1. iron trichloride (FeCl₃) in #15: r²SCAN+U+rVV10 formation energy -1.0 eV per atom; vs measured: FeCl3 (molysite, R-3): formation enthalpy -399.2 kJ/mol
2. LiFeTiO4 in P212121: r²SCAN+U formation energy -2.5 eV per atom
3. palladium dichloride (PdCl₂) in #136: r²SCAN+rVV10 formation energy -0.7 eV per atom; vs measured: PdCl2 (phase not stated): formation enthalpy -171.5 kJ/mol (298 K)
4. Cs₃HgKSe₃ in #159: r²SCAN+rVV10 formation energy -1.1 eV per atom